DFT results

single adatom of Ru at a step of type A (square microfacet) on Ru(0001), its edge row having In in every third site; transition-state theory on r²SCAN+rVV10 with PBEsol's prefactor (remark: this method missed its lab check on barriers; the adatom is metastable, as it's lower once it enters or rearranges the surface; the program warned about an electronic state; the slab's magnetism may be an artefact; the added element's arrangement is assumed; the prefactor is assumed, and may be tenfold off); rate per path of descending the step by exchange (25 °C): 140000 s⁻¹; rate per path of descending the step by exchange (100 °C): 4.2e+06 s⁻¹; rate per path of descending the step by exchange (250 °C): 2.1e+08 s⁻¹; rate per path of descending the step by exchange (400 °C): 1.8e+09 s⁻¹
a single Cu adatom at a B step (with a triangular microfacet), with Ni in every second site of its edge, of Cu(111); transition-state theory on r²SCAN+rVV10 (remark: this method missed its lab check on barriers; the added element's arrangement is assumed; the prefactor is assumed, and may be tenfold off); rate per path of descending the step by exchange (25 °C): 1.1e+07 s⁻¹; rate per path of descending the step by exchange (100 °C): 1.3e+08 s⁻¹; rate per path of descending the step by exchange (250 °C): 2e+09 s⁻¹; rate per path of descending the step by exchange (400 °C): 9.2e+09 s⁻¹
isolated Mo adatom at the B-type step (triangular microfacet) on Ir(111); transition-state theory on RPBE with r²SCAN+rVV10's prefactor (remark: the same calculation in r2SCAN+rVV10 missed its lab check on barriers; the prefactor is assumed, and may be tenfold off); rate per path of descending the step by exchange (25 °C): 4.9e+06 s⁻¹; rate per path of descending the step by exchange (100 °C): 7.4e+07 s⁻¹; rate per path of descending the step by exchange (250 °C): 1.7e+09 s⁻¹; rate per path of descending the step by exchange (400 °C): 9.2e+09 s⁻¹
single Ru adatom at an A step (with a square microfacet) of fcc Co(111); transition-state theory on r²SCAN+rVV10 with RPBE's prefactor (remark: this method missed its lab check on barriers; the prefactor is assumed, and may be tenfold off); rate per path of descending the step by exchange (25 °C): 63000 s⁻¹; rate per path of descending the step by exchange (100 °C): 2e+06 s⁻¹; rate per path of descending the step by exchange (250 °C): 1.1e+08 s⁻¹; rate per path of descending the step by exchange (400 °C): 9.4e+08 s⁻¹